Computed values

* Sc3PdGa5 (P31m): r2SCAN lattice constant a 6.622 Å, length of lattice vector c 4.113 Å
* MgSn2As2 (R-3m): rVV10 average volume per atom 25.6 Å3/atom